With RPBE//r2SCAN+rVV10, we obtain for the removal of one surface atom as AlI2(g) on bare Al(111) following iodine adsorption, 7.3 × 10¹⁴ cm⁻² I added (periodic surface cell, 0.83 nm² in area) (remark: not checked against measurements; a rebuilt layer, which a real surface needn't reach; an upper bound) an E_removal (easiest site found, any ligands from the surface) of 1.48 eV. Calculations on the removal of one surface atom as ZrF4(g) on initially clean monoclinic ZrO2(-111) with 1.5 × 10¹⁴ O atoms per cm² replaced, each by 2 F atoms (periodic surface cell, 1.33 nm² in area) with HSE06//r2SCAN+rVV10 (remark: not checked against measurements; an upper bound) yield an E_removal (easiest site found, any ligands from the surface) of 6.38 eV. With HSE06//r2SCAN+rVV10, we obtain for the removal of one surface atom as H2O(g) on initially bare bixbyite In2O3(111), after adsorbing 5.1 HF per nm² (1.78 nm² cell) (remark: not checked against measurements; a rebuilt layer, which a real surface needn't reach; an upper bound) an E_removal (easiest site found, any ligands from the surface) of 0.89 eV. Calculations on the removal of one surface atom as SiCl4(g) on Si0.5Ge0.5(100)-(2×1), with one H on each dimer atom, after adsorbing 3.3 HCl per nm² (1.23 nm² cell) with rev-vdW-DF2//r2SCAN+rVV10 (remark: not checked against measurements; a rebuilt layer, which a real surface needn't reach; an upper bound; one random arrangement of the alloy) yield an E_removal (easiest site found, any ligands from the surface) of 0.51 eV. Calculations on the removal of one surface atom as HfBr4(g) on initially bare amorphous HfO2, after adsorbing 10.0 HBr per nm² (1.20 nm² cell) with rev-vdW-DF2//r2SCAN+rVV10 (remark: not checked against measurements; a rebuilt layer, which a real surface needn't reach; an upper bound; one patch of a glass that a learned potential made) yield an E_removal (easiest site found, any ligands from the surface) of 1.35 eV. Calculations on the removal of one surface atom as ZnF2(g) on fluorinated wurtzite ZnO(0001), with 5.6 bridging F per nm², after adsorbing 5.5 HF per nm² (1.08 nm² cell) with HSE06//r2SCAN+rVV10 (remark: not checked against measurements; a rebuilt layer, which a real surface needn't reach; an upper bound; the polar slab has an unscreened field) yield an E_removal (easiest site found, any ligands from the surface) of 3.85 eV. With r2SCAN+rVV10, we obtain for the removal of one surface atom as In(g) on initially bare InP(110), after adsorbing 2.7 F per nm² (1.47 nm² cell) (remark: not checked against measurements; a rebuilt layer, which a real surface needn't reach; an upper bound) an E_removal (easiest site found, any ligands from the surface) of 4.23 eV. Calculations on the removal of one surface atom as H2O(g) on OH-terminated a-InGaZnO4 with 5.2 HF/nm² adsorbed (rearranged structure) (periodic surface cell, 1.16 nm² in area) with HSE06//r2SCAN+rVV10 (remark: not checked against measurements; a rebuilt layer, which a real surface needn't reach; an upper bound; one patch of a glass that a learned potential made) yield an E_removal (easiest site found, any ligands from the surface) of 0.84 eV. Calculations on the removal of one surface atom as SiF4(g) on H-passivated Si(110) (one H per top Si atom) in which 9.6 H/nm² have been swapped for F (periodic surface cell, 1.25 nm² in area) with HSE06//r2SCAN+rVV10 (remark: not checked against measurements; an upper bound) yield an E_removal (easiest site found, any ligands from the surface) of 2.77 eV. With rev-vdW-DF2//r2SCAN+rVV10, we obtain for the removal of one surface atom as Ru(g) on bare RuAl(110) following sulfur adsorption, 1.0 × 10¹⁴ cm⁻² S added (periodic surface cell, 1.00 nm² in area) (remark: not checked against measurements; an upper bound; r2SCAN+rVV10's magnetism here may be an artefact) an E_removal (easiest site found, any ligands from the surface) of 8.06 eV. Calculations on the removal of one surface atom as Cu(g) on initially bare Cu(110), after adsorbing 8.4 Cl per nm² (0.72 nm² cell) with RPBE//r2SCAN+rVV10 (remark: not checked against measurements; an upper bound) yield an E_removal (easiest site found, any ligands from the surface) of 3.10 eV. Calculations on the removal of one surface atom as H2O(g) on OH-terminated a-Al2O3 with 7.2 HCl/nm² adsorbed (rearranged structure) (periodic surface cell, 1.11 nm² in area) with RPBE//r2SCAN+rVV10 (remark: not checked against measurements; a rebuilt layer, which a real surface needn't reach; an upper bound; one patch of a glass that a learned potential made) yield an E_removal (easiest site found, any ligands from the surface) of 0.55 eV. Calculations on the removal of one surface atom as NH3(g) on AlN(10-10), with one NH2 on each top Al and one H on each top N, after adsorbing 6.5 HCl per nm² (periodic surface cell, 0.93 nm² in area) with HSE06//r2SCAN+rVV10 (remark: not checked against measurements; an upper bound) yield an E_removal (easiest site found, any ligands from the surface) of 0.57 eV. With r2SCAN+rVV10, we obtain for the removal of one surface atom as W(g) on bare W(110) following fluorine adsorption, 10.6 × 10¹⁴ cm⁻² F added (periodic surface cell, 0.85 nm² in area) (remark: not checked against measurements; an upper bound) an E_removal (easiest site found, any ligands from the surface) of 8.37 eV. With HSE06//r2SCAN+rVV10, we obtain for the removal of one surface atom as H2O(g) on hydroxylated anatase TiO2(001), with 4.7 terminal OH per nm², after adsorbing 6.2 HF per nm² (1.28 nm² cell) (remark: not checked against measurements; a rebuilt layer, which a real surface needn't reach; an upper bound) an E_removal (easiest site found, any ligands from the surface) of 0.68 eV. Calculations on the removal of one surface atom as NH3(g) on initially bare β-Si3N4(10-10), after adsorbing 4.5 HCl per nm² (1.32 nm² cell) with HSE06//r2SCAN+rVV10 (remark: not checked against measurements; a rebuilt layer, which a real surface needn't reach; an upper bound) yield an E_removal (easiest site found, any ligands from the surface) of 6.69 eV. Calculations on the removal of one surface atom as Ge(g) on germanium (100) surface, initially bare with p(2×2) buckled dimers, with 3.1 × 10¹⁴ O atoms/cm² adsorbed (periodic surface cell, 1.28 nm² in area) with rev-vdW-DF2//r2SCAN+rVV10 (remark: not checked against measurements; a rebuilt layer, which a real surface needn't reach; an upper bound) yield an E_removal (easiest site found, any ligands from the surface) of 3.92 eV. Calculations on the removal of one surface atom as Mo(g) on bare Mo(110) following nitrogen adsorption, 3.6 × 10¹⁴ cm⁻² N added (periodic surface cell, 0.84 nm² in area) with r2SCAN+rVV10 (remark: not checked against measurements; an upper bound) yield an E_removal (easiest site found, any ligands from the surface) of 7.25 eV. Calculations on the removal of one surface atom as SH(g) on monolayer MoS2, after adsorbing 5.7 H per nm² (1.40 nm² cell) with RPBE//r2SCAN+rVV10 (remark: not checked against measurements; an upper bound; this coverage is unstable against its neighbours, or a lower structure was missed) yield an E_removal (easiest site found, any ligands from the surface) of -0.43 eV. With rev-vdW-DF2//r2SCAN+rVV10, we obtain for the removal of one surface atom as RuO2F2(g) on Ru(0001), with a quarter layer of O in hcp hollows (2×2), after adsorbing 11.9 F per nm² (1.01 nm² cell) (remark: not checked against measurements; a rebuilt layer, which a real surface needn't reach; an upper bound) an E_removal (easiest site found, any ligands from the surface) of 5.58 eV. Calculations on the removal of one surface atom as H2O(g) on hydroxylated α-cristobalite SiO2(101) with 4.9 single silanols per nm², after adsorption of 1.2 HF per nm² (periodic surface cell, 1.63 nm² in area) with r2SCAN+rVV10 (remark: not checked against measurements; an upper bound) yield an E_removal (easiest site found, any ligands from the surface) of 0.72 eV. Calculations on the removal of one surface atom as CH(g) on diamond(100) slab with H surface coverage of 7.9 atoms per square nanometre, built from the bare (2×1) surface with symmetric dimers (periodic surface cell, 1.01 nm² in area) with RPBE//r2SCAN+rVV10 (remark: not checked against measurements; an upper bound; its electronic state is in doubt; r2SCAN+rVV10's magnetism here may be an artefact) yield an E_removal (easiest site found, any ligands from the surface) of 9.81 eV. Calculations on the removal of one surface atom as CCl4(g) on fully Si–OH terminated 4H-SiC(0001) (one OH per top Si) after Cl replaces 6.1 × 10¹⁴ OH per cm² (periodic surface cell, 0.98 nm² in area) with HSE06//r2SCAN+rVV10 (remark: not checked against measurements; an upper bound; on the hexagonally stacked one of this polytype's two terraces; the starting surface has a lower form) yield an E_removal (easiest site found, any ligands from the surface) of 13.03 eV. Calculations on the removal of one surface atom as Ni(g) on Cl/NiSi(010) (coverage 14.2 atoms nm⁻², clean starting surface, Pnma cell with b shortest) (periodic surface cell, 1.13 nm² in area) with rev-vdW-DF2//r2SCAN+rVV10 (remark: not checked against measurements; a rebuilt layer, which a real surface needn't reach; an upper bound; the starting surface has a lower form) yield an E_removal (easiest site found, any ligands from the surface) of 5.32 eV.